Computed values

Y$_{3}$GaO$_{6}$ [R3, No. 146] / BLYP (remark: doubtful: it includes the strain energy of another functional's geometry) / enthalpy of formation -3.18 eV per atom
ordered Ba$_{0.5}$Ca$_{0.5}$ [Pmmn, No. 59] / rev-vdW-DF2 (remark: doubtful: it includes the strain energy of another functional's geometry) / enthalpy of formation 0.03 eV per atom
Nb$_{4}$InB$_{2}$P [P$\bar{6}$m2, No. 187] / hybrid DFT (HSE06) / computed energy band gap 0.00 eV
Sr2SnSiGe [Pm] / PET-OMat-S (machine-learned potential) / average volume per atom 28.1 Å³ per atom
Na$_{2}$SnCl$_{4}$F$_{2}$ [C2/m, No. 12] / r2SCAN+D3(BJ)-ATM / effective mass of electrons 0.65 m_0
Ge$_{2}$BiGaTe$_{5}$ [Cm, No. 8], on the lattice of Ge2BiSbTe5 / hybrid DFT (HSE06) / computed energy band gap 0.60 eV
HfRhPtSi [I$\bar{4}$m2, No. 119] / DFT (r2SCAN) / enthalpy of formation -0.83 eV per atom
MgCd3S4 [Pmm2] / DFT (r2SCAN) / average volume per atom 24.7 Å³ per atom
Ti3CuRh2 [P4/mmm] / DFT (r2SCAN) / density of electronic states g(E) within roughly 0.4 eV on either side of the Fermi level 1.079 states/eV per atom / highest phonon frequency at q = 0 for the cell used in the calculation 273.9 1/cm
Ca$_{2}$Co$_{3}$Cu [R$\bar{3}$m, No. 166], on the lattice of Ca2Co3Au / DFT (PBEsol) (remark: without LO-TO splitting) / highest optical phonon frequency at Γ 228 1/cm
BaAuO$_{2}$ [P6$_{3}$/mmc, No. 194] / DFT (r2SCAN) / density of electronic states g(E) within roughly 0.2 eV on either side of the Fermi level 1.554 states/eV per atom
ScPt$_{2}$Ag [I4/mmm, No. 139], on the lattice of ScPt2Zn / DFT (PBEsol) / bulk resistivity at room temperature 7.3 uOhm cm